Relaxed structures from a DFT study of Ru(acac)3 adsorbed on Ru(10-15) precovered with 5.9 NH per nm²

They can include metastable forms and reference structures, such as a clean host or a free molecule. Learned potentials proposed many of the starting structures, and made any amorphous part.

A slab (C15H31N10O6Ru101, net moment 0.6 μB), relaxed in rev-vdW-DF2 with the first 50 atoms held:
163
Lattice="14.2115 0 0 -6.4626 11.9131 0 0 0 27.5" pbc="T T F"
Ru 7.378 0.919 6
Ru 6.086 3.302 6
Ru 4.793 5.684 6
Ru 3.501 8.067 6
Ru 2.208 10.449 6
Ru 0.273 0.148 6.134
Ru -1.02 2.53 6.134
Ru -2.312 4.913 6.134
Ru -3.605 7.296 6.134
Ru -4.897 9.678 6.134
Ru 4.793 1.058 6.804
Ru 3.501 3.441 6.804
Ru 2.208 5.824 6.804
Ru 0.916 8.206 6.804
Ru -0.377 10.589 6.804
Ru 11.899 0.288 6.937
Ru 10.607 2.67 6.937
Ru 9.314 5.053 6.937
Ru 8.022 7.435 6.937
Ru 6.729 9.818 6.937
Ru 2.208 1.198 7.607
Ru 0.916 3.581 7.607
Ru -0.377 5.963 7.607
Ru -1.669 8.346 7.607
Ru -2.962 10.728 7.607
Ru 9.314 0.427 7.741
Ru 8.022 2.81 7.741
Ru 6.729 5.192 7.741
Ru 5.437 7.575 7.741
Ru 4.144 9.958 7.741
Ru -0.377 1.338 8.41
Ru -1.669 3.72 8.41
Ru -2.962 6.103 8.41
Ru -4.254 8.485 8.41
Ru -5.547 10.868 8.41
Ru 6.729 0.567 8.544
Ru 5.437 2.949 8.544
Ru 4.144 5.332 8.544
Ru 2.852 7.714 8.544
Ru 1.559 10.097 8.544
Ru 11.25 1.477 9.214
Ru 9.957 3.86 9.214
Ru 8.665 6.242 9.214
Ru 7.372 8.625 9.214
Ru 6.08 11.008 9.214
Ru 4.144 0.706 9.348
Ru 2.852 3.089 9.348
Ru 1.559 5.471 9.348
Ru 0.267 7.854 9.348
Ru -1.026 10.237 9.348
Ru 8.68 1.637 10.018
Ru 7.379 3.993 9.993
Ru 6.097 6.391 10.033
Ru 4.786 8.772 10.005
Ru 3.515 11.131 10.012
Ru 1.575 0.831 10.143
Ru 0.267 3.239 10.12
Ru -1.022 5.613 10.129
Ru -2.298 7.988 10.118
Ru -3.626 10.393 10.132
Ru 6.081 1.76 10.79
Ru 4.791 4.13 10.788
Ru 3.481 6.529 10.779
Ru 2.2 8.899 10.813
Ru 0.895 11.284 10.773
Ru 13.168 0.97 10.933
Ru 11.864 3.353 10.934
Ru 10.608 5.765 10.918
Ru 9.278 8.119 10.938
Ru 8.028 10.526 10.936
Ru 3.464 1.887 11.606
Ru 2.141 4.233 11.613
Ru 0.859 6.636 11.612
Ru -0.423 9.027 11.624
Ru -1.737 11.385 11.6
Ru 10.564 1.093 11.744
Ru 9.356 3.473 11.795
Ru 8.001 5.91 11.825
Ru 6.75 8.235 11.829
Ru 5.413 10.684 11.826
Ru 0.904 2.046 12.313
Ru -2.962 9.178 12.303
Ru -0.31 4.423 12.369
Ru -1.627 6.854 12.358
Ru -4.155 11.628 12.379
Ru 7.978 1.209 12.462
Ru 5.318 5.967 12.479
Ru 2.699 10.802 12.529
Ru 4.027 8.312 12.628
Ru 6.601 3.569 12.656
Ru 12.541 2.162 13.178
N 8.295 4.431 13.192
Ru 11.37 4.607 13.202
Ru 2.821 6.169 13.227
Ru 9.98 7.017 13.195
N 5.659 9.226 13.188
Ru 8.767 9.324 13.212
Ru 0.276 10.951 13.241
Ru 7.4 11.793 13.206
Ru 5.454 1.392 13.25
Ru 4.158 3.805 13.27
N 11.848 0.271 13.385
N 7.986 7.433 13.424
Ru 1.622 8.614 13.451
N -1.194 3.845 14.087
N -2.581 6.41 14.09
N -5.141 11.113 14.053
H 11.304 0 14.211
H 8.588 4.623 14.158
H 5.983 9.383 14.151
H 7.468 7.143 14.265
N 1.885 10.45 14.341
N 5.65 3.04 14.392
N 3.229 7.76 14.386
H -1.979 9.164 14.837
H 0.954 5.448 14.906
H -0.393 7.418 14.904
H -0.787 4.002 15.016
H -2.234 6.626 15.032
H -4.732 11.342 14.965
H -1.209 10.776 15.053
H 3.543 7.946 15.348
H 2.225 10.604 15.304
H 5.938 3.176 15.366
C 0.24 7.918 15.641
C -1.454 9.808 15.557
H 5.65 10.771 15.848
C 1.294 5.638 15.94
H 2.323 5.276 16.074
C -0.215 9.179 16.123
C 1.197 7.092 16.307
H 11.093 0.231 16.361
H -2.132 10.077 16.383
H 0.652 5.058 16.628
C 5.249 11.31 16.726
O 0.35 9.861 17.041
O 3.222 10.166 17.134
O 1.979 7.468 17.239
H 6.107 11.714 17.278
C 4.413 10.389 17.574
Ru 1.82 9.209 18.249
C 4.979 9.829 18.73
H 6.014 10.101 18.939
O 0.402 8.271 19.314
O 1.684 10.918 19.272
O 3.153 8.539 19.583
C 4.372 8.938 19.632
H 7.157 1.291 20.168
H -1.971 7.616 20.268
C -0.19 8.808 20.318
C 0.903 11.076 20.281
H 5.195 7.273 20.697
C 5.168 8.37 20.778
H 6.195 8.754 20.8
C 0.024 10.111 20.801
C 7.439 0.53 20.911
C -1.2 7.917 20.994
H 8.476 0.742 21.212
H -0.706 6.997 21.338
H 4.668 8.611 21.728
H -0.568 10.412 21.664
H 6.783 0.62 21.784
H -1.682 8.408 21.847

A slab (C15H31N10O6Ru101), relaxed in rev-vdW-DF2 with the first 50 atoms held:
163
Lattice="14.2115 0 0 -6.4626 11.9131 0 0 0 27.5" pbc="T T F"
Ru 7.378 0.919 6
Ru 6.086 3.301 6
Ru 4.793 5.684 6
Ru 3.501 8.067 6
Ru 2.208 10.449 6
Ru 0.273 0.148 6.134
Ru -1.02 2.53 6.134
Ru -2.312 4.913 6.134
Ru -3.605 7.296 6.134
Ru -4.897 9.678 6.134
Ru 4.793 1.058 6.803
Ru 3.501 3.441 6.803
Ru 2.208 5.824 6.803
Ru 0.916 8.206 6.803
Ru -0.377 10.589 6.803
Ru 11.899 0.287 6.937
Ru 10.607 2.67 6.937
Ru 9.314 5.053 6.937
Ru 8.022 7.435 6.937
Ru 6.729 9.818 6.937
Ru 2.208 1.198 7.607
Ru 0.916 3.581 7.607
Ru -0.377 5.963 7.607
Ru -1.669 8.346 7.607
Ru -2.962 10.729 7.607
Ru 9.314 0.427 7.741
Ru 8.022 2.81 7.741
Ru 6.729 5.192 7.741
Ru 5.437 7.575 7.741
Ru 4.144 9.957 7.741
Ru -0.377 1.338 8.41
Ru -1.669 3.72 8.41
Ru -2.962 6.103 8.41
Ru -4.254 8.485 8.41
Ru -5.547 10.868 8.41
Ru 6.729 0.567 8.544
Ru 5.437 2.949 8.544
Ru 4.144 5.332 8.544
Ru 2.852 7.714 8.544
Ru 1.559 10.097 8.544
Ru 11.25 1.477 9.214
Ru 9.957 3.86 9.214
Ru 8.665 6.242 9.214
Ru 7.372 8.625 9.214
Ru 6.08 11.008 9.214
Ru 4.144 0.706 9.348
Ru 2.852 3.089 9.348
Ru 1.559 5.471 9.348
Ru 0.267 7.854 9.348
Ru -1.026 10.237 9.348
Ru 8.673 1.606 9.993
Ru 7.376 3.996 9.998
Ru 6.063 6.377 10.004
Ru 4.786 8.76 9.996
Ru 3.507 11.162 10.035
Ru 1.568 0.848 10.125
Ru 0.268 3.228 10.138
Ru -1.006 5.601 10.128
Ru -2.299 8.002 10.103
Ru -3.606 10.398 10.124
Ru 6.092 1.752 10.783
Ru 4.792 4.104 10.775
Ru 3.477 6.535 10.826
Ru 2.223 8.921 10.805
Ru 0.928 11.298 10.807
Ru 11.884 3.404 10.932
Ru 10.577 5.725 10.94
Ru 9.302 8.134 10.934
Ru 7.988 10.518 10.889
Ru 13.208 0.973 10.976
Ru 2.149 4.275 11.592
Ru 0.88 6.631 11.597
Ru -1.732 11.421 11.631
Ru 3.482 1.855 11.663
Ru 9.268 3.509 11.695
Ru -0.401 9.039 11.713
Ru 5.423 10.631 11.712
Ru 10.589 1.132 11.78
Ru 8.019 5.85 11.753
Ru 6.733 8.312 11.759
Ru 0.96 2.045 12.328
Ru -0.288 4.473 12.352
Ru -1.794 6.807 12.362
Ru -2.977 9.124 12.355
Ru -4.329 11.543 12.4
Ru 8.008 1.303 12.502
Ru 6.747 3.595 12.496
Ru 4.139 8.489 12.515
Ru 2.891 10.812 12.524
Ru 5.386 5.987 12.614
Ru 12.556 2.152 13.13
Ru 11.046 4.592 13.242
N 7.056 6.904 13.153
Ru 10 7.04 13.224
Ru 8.707 9.324 13.208
Ru 5.412 1.417 13.3
Ru 1.568 8.496 13.303
Ru 0.227 10.999 13.274
Ru 7.318 11.754 13.329
Ru 3.98 3.672 13.402
Ru 2.688 6.089 13.496
N -0.21 9.172 13.734
N -1.379 4.005 13.892
N 5.73 4.498 13.929
N 4.345 7.106 13.928
N -2.551 7.857 13.945
H 7.368 7.1 14.119
N -5.169 11.05 14.141
H -0.83 8.858 14.484
O 8.37 1.706 14.591
N 2.742 4.456 14.573
O 3.82 11.629 14.571
Ru 10.437 1.75 14.713
N 1.565 7.197 14.686
N 9.024 8.059 14.674
H -1.14 4.011 14.896
H 5.974 4.652 14.912
H 4.6 7.253 14.913
H -2.428 7.993 14.958
O 12.432 1.75 15.147
C 4.75 10.893 15.107
H -4.788 11.194 15.083
O 10.569 3.774 15.219
H 0.773 6.832 15.234
C 6.13 11.223 15.24
C 5.861 0.291 15.278
C 13.218 0.615 15.278
C 7.438 2.277 15.309
H 2.087 4.079 15.27
H -2.241 10.793 15.324
O 0.405 11.34 15.282
C 6.136 1.72 15.402
H 8.213 4.28 15.434
H 3.361 9.251 15.372
H 9.53 8.371 15.52
H 3.74 0.555 15.703
H 6.705 10.44 15.742
H -2.17 5.923 15.837
C 4.26 9.678 15.835
C -1.93 11.716 15.835
H 0.819 1.619 15.917
H 5.05 8.921 15.939
H 5.411 2.309 15.968
C 7.771 3.512 16.087
H 10.336 6.22 16.152
C 0.087 0.892 16.303
C 10.922 4.188 16.408
C -3 5.653 16.513
H 6.879 3.901 16.597
H -5.846 11.89 16.601
O 10.252 1.261 16.711
H 3.98 10.018 16.85
H 8.512 3.272 16.865
H -1.805 11.505 16.913
H -0.381 1.32 17.207
C 10.993 3.378 17.547
H -2.756 5.947 17.541
C 10.68 2.008 17.659
H 11.309 3.878 18.461
H 11.678 0.602 18.924
C 10.837 1.313 18.986
H 9.934 0.726 19.206
H 11.029 2.015 19.807

A slab (H10N10Ru100), relaxed in rev-vdW-DF2 with the first 50 atoms held:
120
Lattice="14.2115 0 0 -6.4626 11.9131 0 0 0 27.5" pbc="T T F"
Ru 7.378 0.919 6
Ru 6.086 3.301 6
Ru 4.793 5.684 6
Ru 3.501 8.067 6
Ru 2.208 10.449 6
Ru 0.273 0.148 6.134
Ru -1.02 2.53 6.134
Ru -2.312 4.913 6.134
Ru -3.605 7.296 6.134
Ru -4.897 9.678 6.134
Ru 4.793 1.058 6.803
Ru 3.501 3.441 6.803
Ru 2.208 5.824 6.803
Ru 0.916 8.206 6.803
Ru -0.377 10.589 6.803
Ru 11.899 0.287 6.937
Ru 10.607 2.67 6.937
Ru 9.314 5.053 6.937
Ru 8.022 7.435 6.937
Ru 6.729 9.818 6.937
Ru 2.208 1.198 7.607
Ru 0.916 3.581 7.607
Ru -0.377 5.963 7.607
Ru -1.669 8.346 7.607
Ru -2.962 10.729 7.607
Ru 9.314 0.427 7.741
Ru 8.022 2.81 7.741
Ru 6.729 5.192 7.741
Ru 5.437 7.575 7.741
Ru 4.144 9.957 7.741
Ru -0.377 1.338 8.41
Ru -1.669 3.72 8.41
Ru -2.962 6.103 8.41
Ru -4.254 8.485 8.41
Ru -5.547 10.868 8.41
Ru 6.729 0.567 8.544
Ru 5.437 2.949 8.544
Ru 4.144 5.332 8.544
Ru 2.852 7.714 8.544
Ru 1.559 10.097 8.544
Ru 11.25 1.477 9.214
Ru 9.957 3.86 9.214
Ru 8.665 6.242 9.214
Ru 7.372 8.625 9.214
Ru 6.08 11.008 9.214
Ru 4.144 0.706 9.348
Ru 2.852 3.089 9.348
Ru 1.559 5.471 9.348
Ru 0.267 7.854 9.348
Ru -1.026 10.237 9.348
Ru 8.696 1.625 10.025
Ru 7.377 4.015 10.023
Ru 6.082 6.384 10.015
Ru 4.803 8.771 10.037
Ru 3.497 11.154 10.01
Ru 1.56 0.862 10.117
Ru 0.261 3.222 10.115
Ru -1.026 5.598 10.109
Ru -2.32 7.996 10.125
Ru -3.595 10.368 10.122
Ru 6.075 1.75 10.758
Ru 4.769 4.135 10.767
Ru 3.505 6.514 10.777
Ru 2.202 8.906 10.803
Ru 0.922 11.281 10.811
Ru 10.59 5.747 10.911
Ru 9.33 8.142 10.938
Ru 7.997 10.505 10.93
Ru 13.195 0.99 10.953
Ru 11.878 3.353 10.954
Ru 3.436 1.861 11.614
Ru 2.147 4.234 11.594
Ru 0.895 6.595 11.565
Ru -0.413 9.026 11.638
Ru -1.712 11.397 11.626
Ru 10.578 1.154 11.783
Ru 9.272 3.503 11.776
Ru 8.065 5.866 11.825
Ru 6.709 8.323 11.829
Ru 5.444 10.626 11.841
Ru 0.908 2.054 12.338
Ru -0.386 4.385 12.338
Ru -4.281 11.611 12.321
Ru -1.585 6.755 12.396
Ru -2.913 9.243 12.361
Ru 7.891 1.32 12.545
Ru 6.636 3.606 12.511
Ru 5.335 5.933 12.632
Ru 4.029 8.292 12.555
Ru 2.772 10.733 12.668
Ru 12.659 2.264 13.105
Ru 11.308 4.616 13.088
Ru 7.506 11.743 13.108
Ru 5.422 1.355 13.207
Ru 4.11 3.753 13.201
Ru 2.799 6.167 13.225
N 6.967 6.885 13.174
Ru 10.064 6.936 13.206
Ru 8.704 9.423 13.207
N 4.403 11.7 13.21
N 9.299 5.015 13.412
Ru 1.567 8.519 13.374
N 6.699 9.83 13.435
Ru 0.333 11.075 13.355
N -0.477 8.072 13.511
N 5.737 4.542 14.081
H 7.294 7.035 14.138
N -3.852 8.72 14.059
H 4.743 11.84 14.172
H 8.786 4.756 14.266
N 3.188 7.776 14.35
H -0.988 8.553 14.269
H 6.186 9.52 14.271
N 7.001 0.912 14.353
N 1.794 10.236 14.407
H -3.471 8.964 14.979
H 6.024 4.711 15.052
H 7.337 1.075 15.308
H 3.482 7.974 15.312
H 2.097 10.409 15.373
